## gas-phase ligand exchange Ru(CH3)Cp(CO)2 + AlH3 → RuH(CH3)(CO)2 + AlH2Cp
PBE0-D3(BJ)//ωB97X-D3(BJ) results
remark: not checked against measurements
reaction enthalpy ΔHr (298 K): 133.7 kJ/mol

## gas-phase reaction Ru(chd)(CO)3 → Ru(CO)3 + chd, chd: 1,3-cyclohexadiene
ωB97M-V//PBE0-D3(BJ) results
remark: not checked against measurements
heat of reaction, ΔH, at 298 K: 269.5 kJ/mol

## gas-phase reaction PBr3 + NH3 → PBr2(NH2) + HBr
CCSD(T)//PBE0-D3(BJ) results
remark: not checked against measurements
ΔrH(298 K): 2.8 kJ/mol

## gas-phase reaction ZnH(NHtBu) → ZnH(NH2) + Me2C=CH2
r2SCAN-D4//PBE0-D3(BJ) results
remark: not checked against measurements
ΔrH(298 K): 62.3 kJ/mol

## gas-phase protolysis Si(CH3)3(N(CH3)2) + HCl → SiCl(CH3)3 + HN(CH3)2
CCSD(T)//ωB97X-D3(BJ) results
reaction enthalpy ΔHr (298 K): -51.6 kJ/mol

## the gas-phase abstraction Ni(tmeda)Cl2 + CH3 → Ni(CH3N(CH3)CH2CHN(CH3)CH3)Cl2 + CH4, tmeda: tetramethylethylenediamine
ωB97M-V//ωB97X-D3(BJ) results
remark: this method missed its lab check on transition metals' reaction enthalpies; spin-contaminated
reaction enthalpy ΔHr (298 K): -63.6 kJ/mol
ΔG_rxn (100 °C, 1 bar): -66.6 kJ/mol
ΔG_rxn (200 °C, 1 bar): -66.8 kJ/mol
ΔG_rxn (300 °C, 1 bar): -66.8 kJ/mol
ΔG_rxn (400 °C, 1 bar): -66.6 kJ/mol

## the gas-phase reaction CH3NC(CH3)NCH2 → CH3NCCH2 + CH2NH
r2SCAN+rVV10//PBE0-D3(BJ) results
remark: not checked against measurements
heat of reaction, ΔH, at 298 K: 130.4 kJ/mol

## the gas-phase reaction PH2(tBu) → PH3 + Me2C=CH2
PBE0-D3(BJ) results
remark: not checked against measurements
ΔrH(298 K): 91.9 kJ/mol
ΔrS(298 K, 1 bar): 159 J/(mol K)

## ligand exchange between InCl3 and SiH3N(CH3)2 to give In(N(CH3)2)Cl2 and SiH3Cl in the gas phase
ωB97M-V//ωB97X-D3(BJ) results
remark: not checked against measurements
reaction enthalpy ΔHr (298 K): 47.0 kJ/mol
ΔG_rxn (100 °C, 1 bar): 49.6 kJ/mol
ΔG_rxn (200 °C, 1 bar): 50.8 kJ/mol
ΔG_rxn (300 °C, 1 bar): 52.1 kJ/mol
ΔG_rxn (400 °C, 1 bar): 53.5 kJ/mol

## gas-phase reaction TiH(NMe2)3 → Ti(NMe2)2 + HNMe2
PBE0-D3(BJ) results
remark: not checked against measurements
ΔrH(298 K): 230.1 kJ/mol
ΔrS(298 K, 1 bar): 187 J/(mol K)

## exchange reaction Zn(C2H5)2(g) + Si2H6(g) → ZnH(C2H5)(g) + CH3CH2SiH2SiH3(g)
ωB97M-V//ωB97X-D3(BJ) results
remark: not checked against measurements
reaction enthalpy ΔHr (298 K): -24.4 kJ/mol
ΔG_rxn (100 °C, 1 bar): -28.2 kJ/mol
ΔG_rxn (200 °C, 1 bar): -29.5 kJ/mol
ΔG_rxn (300 °C, 1 bar): -31.0 kJ/mol
ΔG_rxn (400 °C, 1 bar): -32.5 kJ/mol

## gas-phase reaction AlH2(dmap) → AlH(dmap) + H, dmap: 1-dimethylamino-2-propoxide
ωB97M-V//PBE0-D3(BJ) results
remark: not checked against measurements
heat of reaction, ΔH, at 298 K: 381.5 kJ/mol